DFT results

Formula, Symmetry, Method, Result
SrAu2Ge2, No. 129, r²SCAN, E_f -0.5 eV per atom
ScFeCo4, F-43m, r²SCAN, mean atomic volume 13 Å3/atom
YSiTe3, No. 14, r²SCAN+rVV10, mean atomic volume 30 Å3/atom
WICl, No. 2, r²SCAN+rVV10, volumetric mass density 6.92 g/cm^3; decomposition energy (negative if stable) 50 meV atom⁻¹; cohesive energy 4.28 eV per atom
La2SbS5Br, No. 62, HSE, theoretical minimum vertical gap between the valence and conduction bands 2.07 eV
sodium tetrathiovanadate, No. 114, r²SCAN+rVV10, theoretical band-gap energy 1.3 eV
Cs2NaMn3P3, No. 129, r²SCAN+rVV10, magnetic moment per atom 0.0 Bohr magnetons per atom
CsCr3As3, No. 11, r²SCAN+rVV10, E_f -0.3 eV per atom
LiBeSb, P63mc, r²SCAN, magnetic moment per atom 0.0 Bohr magnetons per atom
LuCoO3 perovskite, Pnma, GGA-PBEsol, E_f -2.4 eV per atom
C4N4Se, No. 11, r²SCAN+D4, magnetic moment per atom 0.0 Bohr magnetons per atom
Hf3Al2, No. 136, r²SCAN, E_f -0.4 eV per atom
vacancy-ordered double perovskite cesium hexabromostannate, -, r²SCAN+rVV10, mean atomic volume 35 Å3/atom
BaPb2Cl6, No. 164, G₀W₀@r²SCAN (with r²SCAN's spin-orbit coupling added), smallest direct bandgap in single-shot GW (G₀W₀) with spin–orbit effects 5.12 eV; theoretical difference between the direct and fundamental band gaps (G0W0+SOC) 0.21 eV
U4Ru7Sb6, No. 229, GGA-PBE, E_f -0.3 eV per atom
MnSbO4, No. 14, r²SCAN+U, theoretical minimum vertical gap between the valence and conduction bands 1.33 eV